First-principles data

crystal  case  theory  remark  result
clean Ru(0001)  surface Ru atom (bonded to 9 Ru, and to 2 C and Ru of the adsorbate; 0.1 Å above the adsorbate-free surface's top heavy atom) beside intact adsorbed (benzene)(1,3-cyclohexadiene)ruthenium, coverage 0.99 per nm²  r2SCAN ΔSCF on r2SCAN+rVV10 geometries  its lab check passed, but had no case like this; partly dissociated, with a bond stretched by over 18%  E_B(Ru 3d5/2) − E_B(substrate Ru 3d5/2) -0.34 eV; initial-state component of the Ru 3d5/2 binding energy shift with respect to the substrate line -0.31 eV; relaxation contribution to the Ru 3d5/2 chemical shift with respect to the substrate peak -0.03 eV
bare W(110)  Ru atom (bonded to 7 C, and to 3 W of the surface) of intact adsorbed (2,4-dimethylpentadienyl)(ethylcyclopentadienyl)ruthenium, coverage 0.88 per nm²  r2SCAN ΔSCF on r2SCAN+rVV10 geometries  not checked against measurements; partly dissociated, with a bond stretched by over 18%; less sure for a transition metal in a compound  core-level Ru 3d5/2 binding-energy shift (relative to Ru bonded to 10 C in gaseous Ru(EtCp)(dmpd), after adding the adsorbate-free surface's work function) -0.76 eV